r2SCAN meta-GGA predicts that Pt-site Ag in fluorite-type Al2Pt (Fm-3m) (1 in 8) has a D(E) averaged from about 0.4 eV below to about 0.4 eV above EF of 0.365 states/eV per atom.
SevenNet-l3i5 (machine-learned potential) gives the (001) surface of Nb2O3 (C2/c) (9.2 Å film) a surface energy of 1.3 J m-2.
r2SCAN+D3(BJ) gives trigonal Sn3S5Se (P31m) an atomic volume of 24 Å3/atom.
HSE06 hybrid DFT predicts that a neutral vacancy on the Se sublattice in a sheet of BiSeBr (36-atom cell) (remark: doubtful) has an EA of 4.8 eV.